zinc blende SiGe, point defect Li_i, an ordered alloy, in the lowest form on its migration path
functional: PBEsol
remark: a rival form or path lies close; not checked against measurements
principal value of the isotropic elastic dipole tensor, P, for q = +1 and EF = E_VBM (positive = expansive): 3.8 eV

L12 scandium trialuminide, point defect Al_Sc
functional: RPBE
remark: not checked against measurements
isotropic elastic dipole (positive for lattice expansion): 0.1 eV

Nb (Im-3m), Co on Nb's site
functional: r2SCAN
remark: the same calculation in PBEsol missed its lab check
isotropic elastic dipole (positive for lattice expansion): -7.9 eV

aluminium (Fm-3m, cubic), point defect Hf_Al
functional: PBEsol
remark: this method missed its lab check
isotropic elastic dipole (positive for lattice expansion): 2.9 eV